- GaN (space group P63mc), recoiling Ga atom, wurtzite structure, bonded to 4 N, 192-atom cell at 0 K, kicked along [0.78 0.11 -0.89 -1], 52° from pointing at a bonded neighbour, on a line that passes 1.1 Å from the Ga atom 4.4 Å ahead, one trajectory after a recoil of 29.7 eV: r2SCAN molecular dynamics ΔE_pot at 6.21 fs (relative to the pristine crystal) 2.35 eV, ΔE_pot at 8.72 fs (relative to the pristine crystal) 3.79 eV, ΔE_pot at 11.29 fs (relative to the pristine crystal) 5.01 eV, ΔE_pot at 18.11 fs (relative to the pristine crystal) 8.23 eV, ΔE_pot at 25.56 fs (relative to the pristine crystal) 11.33 eV, ΔE_pot at 39.34 fs (relative to the pristine crystal) 14.59 eV
- AlF3, recoiling F atom, α-AlF3 structure, bonded to 2 Al, 176-atom cell at 0 K, kicked about 3° off the line of one of its bonds, away from that neighbour, 29° from pointing at a bonded neighbour, 57° from the c axis, on a line that passes 0.8 Å from the F atom 5.0 Å ahead, one trajectory after a recoil of 39.1 eV: r2SCAN molecular dynamics ΔE_pot at 2.82 fs (relative to the pristine crystal) 4.61 eV, ΔE_pot at 3.97 fs (relative to the pristine crystal) 10.01 eV, ΔE_pot at 6.44 fs (relative to the pristine crystal) 14.69 eV, ΔE_pot at 9.54 fs (relative to the pristine crystal) 12.66 eV, ΔE_pot at 14.05 fs (relative to the pristine crystal) 14.14 eV, ΔE_pot at 20.32 fs (relative to the pristine crystal) 18.53 eV
- Sb2 Te3, knocked-on tellurium atom, tetradymite structure, PKA bonded to 3 Sb, 140-atom supercell at 0 K, r2SCAN+rVV10 lattice constants, recoil direction [0.68 -1 0.32 0.05], 28° off the nearest bond direction, impact parameter 1.2 Å to the Te atom 4.1 Å ahead, single trajectory at a PKA energy of 18.8 eV: DFT-r2SCAN (remark: not checked against measurements) excess potential energy ΔE_pot over the pristine lattice at the trajectory's highest-energy snapshot 12.10 eV
- Al1 As1 (space group #216), knocked-on arsenic atom, PKA coordinated by 4 Al, 144-atom supercell, 0 K, recoil direction [0.17 -1 0.01], 48° from the direction to a bonded neighbor, impact parameter 1.6 Å with the Al atom 4.4 Å ahead, single trajectory, PKA energy 17.2 eV: r2SCAN molecular dynamics ΔE_pot at 6.41 fs (relative to the pristine crystal) 0.94 eV, ΔE_pot at 8.15 fs (relative to the pristine crystal) 1.45 eV, ΔE_pot at 11.72 fs (relative to the pristine crystal) 2.58 eV, ΔE_pot at 19.39 fs (relative to the pristine crystal) 4.39 eV, ΔE_pot at 27.86 fs (relative to the pristine crystal) 5.76 eV, ΔE_pot at 39.62 fs (relative to the pristine crystal) 7.84 eV